Computed values

tetragonal RuPtNi₂Ge₂ (space group No. 99) | GGA-PBEsol | lowest optical phonon at the zone centre (negative if imaginary) 86.35 cm⁻¹
hexagonal TaWInC (space group No. 187) | MS0 | volume 14.9 Å³/atom
tetragonal Ta₂CrIr (space group No. 123), -3.6% biaxial strain in the (001) plane | HSE06 (remark: without LO-TO splitting) | highest zone-center phonon frequency 298 cm-1
thortveitite-type scandium disilicate | rev-vdW-DF2 | calculated band gap 4.40 eV